DFT results

formula & symmetry & case & functional & remark & formation energy [eV/atom] & expt. \\
\hline
SrCuGaN & #129 & - & HSE06 & - & -0.38 & - \\
CaAu3Ga & #107 & - & MACE-MPA-0 (machine-learned potential) & - & -0.52 & - \\
rutile WO2 & #136 & - & SCAN & - & -1.98 & WO2 (P21/c): formation enthalpy = -138.8 kcal/mol \\
HfScRu & #47 & superlattice period 1 + 1 & rSCAN & doubtful: it includes the strain energy of another functional's geometry & -0.49 & - \\